## TaNb2CN2 (No. 187), zirconium at the niobium position (next to 3 C and 3 N), 1 in 16
DFT-PBEsol results
substitution energy: -0.56 eV

## CdHg2Zn2Te5 (No. 1), lithium at the zinc position (site 2 of 2), 1 in 6
hybrid DFT (HSE06) results
remark: doubtful: it includes the strain energy of another functional's geometry
substitution energy: 0.03 eV